[PBEsol on HSE06 geometries] monoclinic ZrO2 (space group P21/c), Si on Zr's site next to Si on Zr's site, charge +1, spin 1/2, about C1 symmetry, nucleus: Zr with 7 O at 2.05 to 2.26 Å, 2.21 Å from the atom with the most spin (remark: the isotropic part lacks core polarization): ⁹¹Zr dipolar hyperfine term T (A∥ = a_iso + 2T) = 0.48 MHz
[PBEsol on HSE06 geometries] HfZrO4 (space group Pc), Al on Zr's site next to a vacancy of O, polar orthorhombic phase, Hf and Zr in alternate (001) planes, charge 0, spin 1/2, on the O site with 2 Hf and 2 Zr at a mean 2.19 Å, about C1 symmetry, nucleus: Zr with 6 O at 2.04 to 2.24 Å, with the most spin (remark: hardly checked against measurements for such a metal; the orbital term is left out, and may be large; the isotropic part lacks core polarization): ⁹¹Zr dipolar hyperfine term T (A∥ = a_iso + 2T) = -13.6 MHz